formula; space group; functional; compression modulus [GPa]
cubic Cr3NRh; Pm-3m; r²SCAN; 161